Calculated properties

[LAK ΔSCF on r2SCAN geometries] amorphous InGaZnO₄, O atom (neighbours Ga at 1.93 Å (which has 6 O), Zn at 1.94 Å (5 O), In at 2.07 Å (5 O)), sample 5, generated by quenching, no defect introduced (remark: not checked against measurements; a learned potential made the glass): O 1s XPS binding energy shift vs. the mean over O atoms in the defect-free film = -0.74 eV
[PBEsol ΔSCF on r2SCAN+rVV10 geometries] hydroxylated α-cristobalite SiO₂(101) (single silanols, 4.9 OH/nm²), O atom (in C6H19HfInN3O2; bonded to Hf and In; accepting an H bond from O) of the adsorbed product of the step In-O-H* + Hf(NMe2)4 → In-O-Hf(NMe2)3* + HNMe2 (earlier: InMe3 binds at O-H and loses Me as CH4, then H2O replaces the grafted group's Me with OH, releasing CH4 (twice)), θ = 0.61 nm⁻² (remark: not checked against measurements; the product may have lower forms): O 1s chemical shift referenced to the oxygen atom bonded to 2 H in the free H₂O molecule = -3.74 eV
[r2SCAN ΔSCF] amorphous multicomponent oxide with In, Ga and Zn cations in a mole ratio of 2:2:1, O atom (neighbours Ga at 1.91 Å (which has 5 O), Zn at 2.08 Å (4 O), In at 2.16 Å (6 O), In at 2.17 Å (6 O)), sample 7, generated by quenching, no defect introduced (remark: not checked against measurements; a learned potential made the glass): O 1s XPS binding energy shift vs. the mean over O atoms in the defect-free film = -0.06 eV
[HSE06 ΔSCF on r2SCAN geometries] amorphous ternary oxide containing indium and zinc in a mole ratio of 5 to 1, O atom (neighbours In at 2.12 Å (which has 4 O), In at 2.14 Å (5 O), In at 2.29 Å (6 O), In at 2.36 Å (6 O); 2.42 Å from the defect) at an O vacancy holding two H (charge 0; as two H on metals; the missing O was bonded to 3 In; nearest metals In at 2.0 Å, In at 2.1 Å, In at 2.3 Å, In at 2.8 Å and In at 3.3 Å) (remark: not checked against measurements; a learned potential made the glass): O 1s XPS binding energy shift vs. the mean over O atoms in the defect-free film = 0.28 eV
[r2SCAN ΔSCF] amorphous HfO2 between W(110) electrodes, O atom (bonded to 2 Hf at 1.88 to 2.03 Å with an angle of 114°; 3.6 Å into the amorphous HfO2 from the electrode's outer plane) in a stack (remark: atoms' shifts narrowly missed their lab check; one small model of the interface; the stack has a lower, rebuilt form; the shift's zero is unsure by a few tenths of an eV): O 1s XPS chemical shift referenced to the average binding energy of amorphous HfO₂ sites 3 to 5.5 Å from the metal = -0.26 eV
[LAK ΔSCF on r2SCAN geometries] amorphous multicomponent oxide with In, Ga and Zn cations in a mole ratio of 1:2:1, O atom (neighbours Ga at 1.82 Å (which has 4 O), In at 2.06 Å (4 O), In at 2.24 Å (5 O); 3.21 Å from the defect) at an O vacancy (charge +2; the missing O was bonded to 2 Ga and 1 Zn; nearest metals Zn at 2.1 Å, Ga at 2.7 Å, Ga at 2.9 Å, Ga at 3.3 Å and Ga at 3.3 Å) (remark: not checked against measurements; a learned potential made the glass; includes a lasting rearrangement of the glass; without the cell's charged background, about 0.2 eV higher per unit of positive charge): O 1s XPS binding energy shift vs. the mean over O atoms in the defect-free film = -0.41 eV
[LAK ΔSCF on r2SCAN geometries] amorphous multicomponent oxide with In, Ga and Zn cations in a mole ratio of 4:1:1, O atom (of those within 4 Å) whose 1s level changes most at interstitial H (charge -1) (remark: not checked against measurements; a learned potential made the glass; without the cell's charged background, about 0.2 eV higher per unit of positive charge; some sites aren't minima in HSE06; some sites include a lasting rearrangement of the glass; most sites probably have a lower form): mean O 1s binding energy of 16 sites minus that of all O atoms in the defect-free film = -0.36 eV, ΔBE(O 1s) relative to the O mean in the defect-free film (min of 16 sites) = -1.07 eV, ΔBE(O 1s) relative to the O mean in the defect-free film (max of 16 sites) = 0.36 eV, average O 1s BE shift for the 3 sites with 2 In and 1 Zn nearest neighbors (vs. the O mean in the defect-free film) = -0.74 eV, mean O 1s core-level binding-energy shift over the 3 sites bonded to 4 In (relative to the O mean in the defect-free film) = -0.13 eV
[LAK ΔSCF on r2SCAN geometries] amorphous multicomponent oxide with In, Ga and Zn cations in a mole ratio of 3:1:2, O atom (neighbours Ga at 1.88 Å (which has 4 O), In at 2.20 Å (5 O), In at 2.25 Å (6 O), In at 2.33 Å (5 O); 2.71 Å from the defect) at an O vacancy holding one H (charge +1; as H on metal; the missing O was bonded to 3 In; nearest metals In at 2.0 Å, In at 2.0 Å, In at 2.2 Å, Ga at 3.5 Å and Zn at 3.7 Å) (remark: not checked against measurements; a learned potential made the glass; without the cell's charged background, about 0.2 eV higher per unit of positive charge): O 1s XPS binding energy shift vs. the mean over O atoms in the defect-free film = 0.75 eV